Co3NiSi4 (R3) by HSEsol -> density of states within about 0.2 eV of the Fermi energy 0.277 states/eV per atom
NiAs-type SnCu by r²SCAN -> density of states within about 0.2 eV of the Fermi energy 0.317 states/eV per atom, average Fermi velocity 11.88 10⁵ m/s, intraband plasma frequency ωp (isotropic average) 8.311 eV, Drude ħω_p (ab-plane component) 8.618 eV, Drude ħω_p (c-axis component) 7.660 eV, ρ0λ averaged over transport directions 9.067 10⁻¹⁶ Ω m²
Ag2HgSiSe3Te (Cm), biaxially strained by -0.75% in the (001) plane by vdW-DF3-opt2 -> density of states within about 0.2 eV of the Fermi energy 0.065 states/eV per atom
ordered Hf0.5Ti0.5B2 (P6/mmm) by DFT-LDA -> density of states within about 0.2 eV of the Fermi energy 0.121 states/eV per atom
B2 CoFe, biaxially strained by +2.4% in the (110) plane by HISS -> density of states within about 0.2 eV of the Fermi energy 0.121 states/eV per atom, spin polarisation of the electronic states near the Fermi level 81.93 %, maximum atom-resolved spin moment 3.437 Bohr magnetons, strain energy 15.79 meV atom⁻¹, mean in-plane normal stress in the tension-positive convention 8.573 GPa [measured: unstrained CoFe (ordered CsCl type, Pm-3m): ordered moment = 3.05 μB (for Fe, approximate)]
Pd2NiSn (Fm-3m), in the Pd2AgSn lattice by AM05 -> density of states within about 0.2 eV of the Fermi energy 0.732 states/eV per atom, average Fermi velocity 4.843 10⁵ m/s, maximum atom-resolved spin moment 0.000 Bohr magnetons
MoVSe2Te2 (P3m1) by LAK -> density of states within about 0.2 eV of the Fermi energy 0.141 states/eV per atom, spin polarisation of the electronic states near the Fermi level 19.50 %, maximum atom-resolved spin moment 1.153 Bohr magnetons
Fe3Ni4Ga (P4/mmm) by optB88-vdW -> density of states within about 0.2 eV of the Fermi energy 0.952 states/eV per atom, spin polarisation of the electronic states near the Fermi level -57.36 %, maximum atom-resolved spin moment 2.622 Bohr magnetons
TiV4W (F-43m), biaxially strained by -1% in the (001) plane by TM -> density of states within about 0.2 eV of the Fermi energy 1.565 states/eV per atom, strain energy 2.449 meV atom⁻¹, mean in-plane normal stress in the tension-positive convention -2.673 GPa
CuGeP2 (I-42d), biaxially strained by +1% in the (001) plane by TASK -> density of states within about 0.2 eV of the Fermi energy 0.482 states/eV per atom
Zr2ZnIn (Pmmm) by GGA-PBEsol -> density of states within about 0.2 eV of the Fermi energy 0.717 states/eV per atom, average Fermi velocity 3.716 10⁵ m/s, isotropic shear modulus μ (Hill approximation) 45.52 GPa, modulus of elasticity (Hill average) 119.7 GPa, intraband plasma frequency ωp (isotropic average) 4.157 eV, ρ0λ averaged over transport directions 13.06 10⁻¹⁶ Ω m²
Ti2IrAg (P4/mmm), in the Sc2IrAg lattice by rMS-RPBEl -> density of states within about 0.2 eV of the Fermi energy 1.012 states/eV per atom, average Fermi velocity 2.384 10⁵ m/s
Zr3Au2Cd (P4/mmm) by GGA-PBEsol -> density of states within about 0.2 eV of the Fermi energy 0.918 states/eV per atom, intraband plasma frequency ωp (isotropic average) 6.014 eV, Drude ħω_p (ab-plane component) 6.601 eV, Drude ħω_p (c-axis component) 4.623 eV, ρ0λ averaged over transport directions 7.761 10⁻¹⁶ Ω m², ρλ figure of merit for basal-plane transport 6.406 10⁻¹⁶ Ω m²
Cu3Al5 (P-6m2), on the lattice of Ag3Al5 by WC -> density of states within about 0.2 eV of the Fermi energy 0.348 states/eV per atom
ZrTiW4 (F-43m) by HISS -> density of states within about 0.2 eV of the Fermi energy 0.259 states/eV per atom
ordered Sn0.875Si0.125 (R3m), biaxially strained by +1.5% in the (11-20) plane by optB88-vdW -> density of states within about 0.2 eV of the Fermi energy 0.093 states/eV per atom
CoCuPd8 (Cmmm), at 3 GPa by vdW-DF -> density of states within about 0.2 eV of the Fermi energy 1.544 states/eV per atom, spin polarisation of the electronic states near the Fermi level -40.30 %, maximum atom-resolved spin moment 2.052 Bohr magnetons
ZrCu2Ni2Ga (Imm2), biaxially strained by +0.5% in the (001) plane by HSE12 -> density of states within about 0.2 eV of the Fermi energy 0.448 states/eV per atom, strain energy 0.496 meV atom⁻¹, mean in-plane normal stress in the tension-positive convention 1.024 GPa
InCu2SiS4 (I-42m), on the lattice of AuCu2SiS4 by DFT-LDA -> density of states within about 0.2 eV of the Fermi energy 0.238 states/eV per atom
K2MnI5Br (I4mm), in the Rb2MnI5Br lattice by GGA-PBEsol -> density of states within about 0.2 eV of the Fermi energy 0.237 states/eV per atom, spin polarisation of the electronic states near the Fermi level 27.82 %, maximum atom-resolved spin moment 3.174 Bohr magnetons
TiMoSSe3 (P3m1) by rVV10 -> density of states within about 0.2 eV of the Fermi energy 0.382 states/eV per atom
B33 NiTi, -1.5% equibiaxial strain in (001), other strain components zero by r²SCAN -> density of states within about 0.2 eV of the Fermi energy 0.472 states/eV per atom, average Fermi velocity 2.691 10⁵ m/s, strain energy 6.737 meV atom⁻¹, mean in-plane normal stress in the tension-positive convention -5.617 GPa
TaCr2 (Fd-3m), ε_[111] = -1%, uniaxial by GGA-PBEsol -> density of states within about 0.2 eV of the Fermi energy 1.006 states/eV per atom, strain energy 0.998 meV atom⁻¹, applied uniaxial stress (σ > 0 for tension) -2.429 GPa
PdCuZn2 (Fm-3m) by AM05 -> density of states within about 0.2 eV of the Fermi energy 0.303 states/eV per atom, average Fermi velocity 11.27 10⁵ m/s
scandium monogermanide (Cmcm) by r2SCAN+D3(BJ)-ATM -> density of states within about 0.2 eV of the Fermi energy 0.470 states/eV per atom, average Fermi velocity 4.775 10⁵ m/s, intraband plasma frequency ωp (isotropic average) 3.961 eV, ρ0λ averaged over transport directions 16.03 10⁻¹⁶ Ω m²
L12 TiIr3 (Pm-3m), biaxially strained by +1% in the (001) plane by TPSS -> density of states within about 0.2 eV of the Fermi energy 0.667 states/eV per atom, average Fermi velocity 4.774 10⁵ m/s
TiTaCr4 (F-43m), biaxially strained by +2% in the (110) plane by SCAN+rVV10 -> density of states within about 0.2 eV of the Fermi energy 0.590 states/eV per atom, strain energy 11.23 meV atom⁻¹, mean in-plane normal stress in the tension-positive convention 6.546 GPa
TiRu2 (Fd-3m), in the TiCo2 lattice by HISS+SOC -> density of states within about 0.2 eV of the Fermi energy 0.694 states/eV per atom
NbSiC2 (P63mc) by r²SCAN -> density of states within about 0.2 eV of the Fermi energy 0.419 states/eV per atom
Sc2MgSi2 (P4/mbm), on the lattice of Sc2AlSi2 by DFT-LDA (remark: doubtful) -> density of states within about 0.2 eV of the Fermi energy 0.386 states/eV per atom
HfZrS3Te (P3m1), +1.5% biaxial strain in the (0001) plane, other dimensions held by HSE06+D3(BJ) -> density of states within about 0.2 eV of the Fermi energy 0.118 states/eV per atom, strain energy 5.014 meV atom⁻¹, mean in-plane normal stress in the tension-positive convention 2.173 GPa
full-Heusler ZrRu2Sn, biaxially strained by -1% in the (001) plane by rev-vdW-DF2 -> density of states within about 0.2 eV of the Fermi energy 0.114 states/eV per atom, strain energy 3.870 meV atom⁻¹, mean in-plane normal stress in the tension-positive convention -3.678 GPa